Simulation summary

[DFT (PBEsol)] Ta2Nb5V5 (P2/m): calculated band gap = 0.00 eV
[DFT (PBEsol)] Al5 Ga4 Zn1(110) (P2/m), d_slab = 4.1 Å: calculated band gap = 0.00 eV
[HISS] Br1 Rh1 Te1 (P3m1), ultrathin sheet, 2-layer stack: calculated band gap = 1.87 eV
[HLE17] As4 Ga4 Hg1 S1 (R3m): calculated band gap = 0.45 eV
[HISS] Pt7 Rh3 (C2/m): calculated band gap = 0.00 eV
[HISS] Ge2 Ir1 Pt1(010) (P2₁/m), d_slab = 3.7 Å: calculated band gap = 0.00 eV
[r2SCAN meta-GGA] Na3LiCa4Tl4Sn4 (P-43m): calculated band gap = 0.23 eV
[r2SCAN meta-GGA] Hf1 O8 Ti2 V1(010) (Immm), d_slab = 9.8 Å (remark: doubtful): calculated band gap = 0.00 eV